crystal; system; functional; remark; EB(C 1s) (adsorbate-free surface E_vac = 0, calibrated to one experimental line) [eV]
α-cristobalite SiO2(101) with 4.9 single silanols per nm²; "C atom (in C6H17N2OZr; bonded to 3 H and N; C-N 1.45 Å) of the adsorbed product of the step O-Zr(NEtMe)3* + H2O → O-Zr(NEtMe)2(OH)* + HNEtMe (earlier: Zr(NEtMe)4 binds at O-H and loses NEtMe as HNEtMe), coverage 0.61 per nm²"; PBEsol ΔSCF on r²SCAN+rVV10 geometries; "its lab check passed, but had no case like this; the product may have lower forms"; 291.10